Calculated properties

Within SCAN0, tetragonal barium strontium calcium telluride BaSrCa2Te8 (P422) (remark: doubtful: it includes the strain energy of another functional's geometry) is found to have a ΔH_mix relative to BaCaTe4 (P4/nbm) and SrCaTe4 (P4/nbm) of 2.923 meV atom⁻¹.